| Crystal | Symmetry | Case | Method | Remark | Result |
|---|---|---|---|---|---|
| In2BSbAs2 | Cm | - | PBEsol | - | theoretical energy gap between occupied and unoccupied states 0.029 eV |
| rhombohedral graphite (C) | R-3m, No. 166 | Si on a lattice site, 1 in 32 | LDA | doubtful: the k-points may have missed a band edge, or a crossing of bands | theoretical energy gap between occupied and unoccupied states 0.150 eV |
| rhombohedral In2CS | R3m, No. 160 | Ge at the In position (4-fold site), 1 in 14 | PBE | - | theoretical energy gap between occupied and unoccupied states 0.000 eV |
| TiO2(B) | C2/m | N substituting for O (site 3 of 4), 3.12% N | HSE06 | - | theoretical energy gap between occupied and unoccupied states 2.258 eV; net magnetic moment of the simulation cell (spin only) 1 μ_B; largest local magnetic moment (spin contribution) 0.599 μ_B |
| rock-salt SnTe | Fm-3m, No. 225 | neutral Sn vacancy, 32-atom cell | HSE06 | - | theoretical energy gap between occupied and unoccupied states 0.000 eV; net magnetic moment of the simulation cell (spin only) 2 μ_B; largest local magnetic moment (spin contribution) 0.050 μ_B |
| monoclinic Ge5Si | P2_1, No. 4 | neutral Ge vacancy (site 2 of 4), 24-atom cell | GFN1-xTB (tight binding) | - | theoretical energy gap between occupied and unoccupied states 0.000 eV |
| rhombohedral SnGeSTe | R3m, No. 160 | In at the Ge position, 1 in 7 | rev-vdW-DF2 | - | theoretical energy gap between occupied and unoccupied states 0.000 eV |
| trigonal Zn6S4SeTe | P3m1, No. 156 | - | PBEsol | - | theoretical energy gap between occupied and unoccupied states 0.167 eV |
| InGaAlSb3 | P3m1 | Zn substituting for Al, 1 in 4 | PBE | - | theoretical energy gap between occupied and unoccupied states 0.000 eV |
| Co3O4 | Fd-3m | neutral N interstitial, 28-atom cell | WC | doubtful: the moment doesn't fit the electron count, so bands are partly filled on this k-mesh | theoretical energy gap between occupied and unoccupied states 0.000 eV |
| monoclinic GaAlAsSb | Pm, No. 6 | neutral As antisite on the Sb site (site 3 of 4), 32-atom cell | PBEsol | - | theoretical energy gap between occupied and unoccupied states 0.039 eV |
| hexagonal MoSSe | P-6m2, No. 187 | neutral Mo vacancy (next to 6 Se), 24-atom cell | LDA (VWN) | - | theoretical energy gap between occupied and unoccupied states 0.000 eV |
| trigonal In6PAs5 | P3m1, No. 156 | neutral In vacancy (site 1 of 6), 36-atom cell | PBE0 | doubtful: the step to a band edge, which was taken from another method's bands, may not hold here | theoretical energy gap between occupied and unoccupied states 0.000 eV |
| rhombohedral ordered SnSe0.5Te0.5 | R-3m, No. 166 | I at the Te position, 25% I | PBEsol | - | theoretical energy gap between occupied and unoccupied states 0.000 eV |
| monoclinic H12CrN4Cl2I | C2/m, No. 12 | neutral Cl vacancy, 40-atom cell | LDA | - | theoretical energy gap between occupied and unoccupied states 0.615 eV |
| WMo3S8 | Pmm2 | N substituting for S (site 1 of 4), 1 in 16 | LDA | - | theoretical energy gap between occupied and unoccupied states 0.000 eV |
| In2GaPAs2 | P3m1 | neutral As interstitial, 24-atom cell | r2SCAN | - | theoretical energy gap between occupied and unoccupied states 0.000 eV |
| trigonal WMo3S4Se4 | P3m1, No. 156 | As at the S position (site 2 of 4), 6.25% As | LDA | - | theoretical energy gap between occupied and unoccupied states 0.000 eV |
| trigonal In2GaAs3 | P3m1, No. 156 | neutral As vacancy (next to 3 Ga and 1 In), 24-atom cell | LDA | - | theoretical energy gap between occupied and unoccupied states 0.000 eV |
| Cu2HgSiSe4 | I-4 | Al substituting for Si, 1 in 4 | PBE | - | theoretical energy gap between occupied and unoccupied states 0.000 eV |
| InAlO3 | R32 | N substituting for O (4-fold site), 16.7% N | HSE06@PBE | - | theoretical energy gap between occupied and unoccupied states 1.680 eV; net magnetic moment of the simulation cell (spin only) 1 μ_B; largest local magnetic moment (spin contribution) 0.260 μ_B |
| triclinic Te2Se7 | P1, No. 1 | neutral Se vacancy (site 5 of 7), 36-atom cell | PBE+D3 | doubtful | theoretical energy gap between occupied and unoccupied states 0.000 eV |
| rhombohedral SnBiSbTe4 | R3m, No. 160 | neutral Bi antisite on the Sn site, 28-atom cell | rev-vdW-DF2 | - | theoretical energy gap between occupied and unoccupied states 0.000 eV |
| rhombohedral Cd3Hg2Zn2Te7 | R3m, No. 160 | Sb at the Te position (site 3 of 7), 14.3% Sb | HSE03 | doubtful: the moment doesn't fit the electron count, so bands are partly filled on this k-mesh | theoretical energy gap between occupied and unoccupied states 0.000 eV; net magnetic moment of the simulation cell (spin only) 0.555 μ_B; largest local magnetic moment (spin contribution) 0.215 μ_B |
| orthorhombic ordered Ag2S0.5Se0.5 | Amm2, No. 38 | neutral Ag antisite on the Se site, 24-atom cell | PBE | - | theoretical energy gap between occupied and unoccupied states 0.000 eV |
| trigonal Ge2Si9C | P3m1, No. 156 | - | r2SCAN | - | theoretical energy gap between occupied and unoccupied states 0.000 eV |
| monoclinic ordered GeS0.5Te0.5 | Cm, No. 8 | neutral Te vacancy, under -2% of biaxial strain in the (100) plane ({0001} on the underlying hexagonal axes), 36-atom cell | HSE06 | doubtful: the step to a band edge, which was taken from another method's bands, may not hold here | theoretical energy gap between occupied and unoccupied states 0.000 eV |
| beta-GaS | P63/mmc | Sn substituting for Ga, under +1% of biaxial strain in the (0001) plane, 1 in 16 | PBE+D3(BJ) | - | theoretical energy gap between occupied and unoccupied states 0.000 eV |
| monoclinic RbNaH2O2 | Pm, No. 6 | neutral H vacancy (site 2 of 2), 48-atom cell | r2SCAN | - | theoretical energy gap between occupied and unoccupied states 1.804 eV |
| B20 RhSi | - | Ga at the Si position, 1 in 16 | PBE | - | theoretical energy gap between occupied and unoccupied states 0.000 eV |
| orthorhombic CSi7 | Pmm2, No. 25 | - | r2SCAN | - | theoretical energy gap between occupied and unoccupied states 0.000 eV |
| monoclinic Sn3GeSi2N8 | Pm, No. 6 | neutral N vacancy (site 4 of 8), 28-atom cell | PBE | - | theoretical energy gap between occupied and unoccupied states 0.000 eV |